DFT results

Rb3Ba5TiNb3O15(O2) (P1) / r2SCAN meta-GGA / volume: 18.2 Å³/atom
cubic Re3Si4Te3 (Im-3m, No. 229) / r2SCAN+rVV10 / volume: 18.1 Å³/atom
cubic Be3Cd4O12Si3Te (P-43n, No. 218) / r2SCAN meta-GGA / volume: 13.8 Å³/atom
cubic Ba3GeKSe3 (I-43m, No. 217), spin polarisation off / r2SCAN meta-GGA / volume: 36.3 Å³/atom
triclinic CuGdGe24HP5Si32 (P1, No. 1) / r2SCAN meta-GGA / volume: 20.8 Å³/atom
tetragonal Al6Cu7Mg16Se32Tl3 (P-42m, No. 111) / r2SCANh / volume: 24.9 Å³/atom
tetragonal U-Ni compound UNi3 (P-4m2, No. 115) / r2SCAN meta-GGA / volume: 13.7 Å³/atom
orthorhombic titanium molybdenum carbide TiMo3C3 (Pmma, No. 51) / r2SCAN meta-GGA / volume: 11.2 Å³/atom